DFT results

When the reaction GaMe3 → GaMe2* + Me* (dissociative adsorption) on TiN(100) surface, no adsorbates or surface termination groups (1.16 nm² slab cell) is calculated with r2SCAN+rVV10 (remark: its electronic state is in doubt; the saddle may be that of another motion), the R(Ga-C) in the transition-state geometry, bond broken is 3.61 angstrom and the lower bound on the imaginary mode frequency at the first-order saddle point is 21 cm^-1.